At the r2SCAN+D3(BJ) level, AgCN in R3m shows a stiffness matrix element C44 of -0.65 GPa. At the r²SCAN level, IrTa7 in Pm-3, cubic shows an a-axis length of 5.212 angstrom, a ρ_calc of 17.11 g/cm3 and an avg. NN distance r_NN of 2.664 angstrom. According to GGA-PBEsol, Ag2TiTe3 in Cmc21 has a ΔE_f of -0.2 eV per atom. At the GGA-PBEsol level, Zn2Hg2SeTe3 in P-4m2, tetragonal shows a G_VRH of 17.84 GPa, a Hill-averaged Young's modulus of 47.67 GPa, a stiffness matrix element C11 of 75.63 GPa, a stiffness matrix element C12 of 28.75 GPa, a stiffness matrix element C13 of 41.06 GPa and a stiffness matrix element C33 of 62.27 GPa. According to PBEsol+D3(BJ), GeSe2 in P4_12_12, tetragonal has a directional harmonic mean hole mass ⟨1/m_h*⟩⁻¹ of 0.654 m_0. According to optB88-vdW, ZrAl2BaO6 in P4/mmm, tetragonal (P = 5 GPa) has an average volume per atom of 10 Å^3/atom. At the HSE level, Pb2S3 in P2_1/c, monoclinic (P = 2 GPa) shows a calculated smallest valence-to-conduction band gap at the same k-point of 2.007 eV. At the LDA level, CuNpSbO in P4/nmm, tetragonal shows a magnetic moment of 0.8 μB per atom. According to GGA-PBEsol, AlHg2CsTe4 in I222, orthorhombic (remark: doubtful) has a directional harmonic mean hole mass ⟨1/m_h*⟩⁻¹ of 0.882 m_0. At the GGA-PBEsol level, In3Y6O2 in I4/mmm, tetragonal shows a mean density of states in a window of roughly ±0.4 eV centred on E_F of 0.543 states/eV per atom, a G_VRH of 32.03 GPa, a Hill-averaged Young's modulus of 83.63 GPa, a stiffness matrix element C11 of 115.2 GPa, a stiffness matrix element C12 of 56.38 GPa and a stiffness matrix element C13 of 48.74 GPa. At the HSE level, Ti2SbBi in R-3m shows a ΔE_f of -0.2 eV per atom. According to AM05, NiLiO2 in C2/c, monoclinic has a mean density of states in a window of roughly ±0.2 eV centred on E_F of 0.199 states/eV per atom, a spin polarization near the Fermi level of 87.91 % and a largest local magnetic moment (spin contribution) of 0.711 μ_B. At the rev-vdW-DF2 level, Sn4Cd3GeO8 in Pm, monoclinic (P = 3 GPa) shows a ρ_calc of 6.441 g/cm3 and an avg. NN distance r_NN of 2.101 angstrom. According to GGA-PBEsol, Sr2Ca2AsBiO in I4mm, tetragonal (+1.5% (110) biaxial strain) (remark: doubtful) has a directional harmonic mean hole mass ⟨1/m_h*⟩⁻¹ of 0.254 m_0. At the SCAN level, HfZrCN in P4mm shows a reflectance (589 nm) of 43.42 %, an optical constant n at 589 nm of 1.482, a k at 589 nm of 2.078, an optical constant n at 193 nm of 2.267 and a k at 193 nm of 1.808. According to OFR2, VZrHfSe6 in P312, trigonal (remark: doubtful: it includes the strain energy of another functional's geometry) has a ΔE_f of -1.2 eV per atom.